Simulation summary

| Compound | Symmetry | Functional | net spin moment [Bohr magnetons per atom] |
|---|---|---|---|
| Mn2AlNbS6 | R3 | DFT-PBE | 0.60 |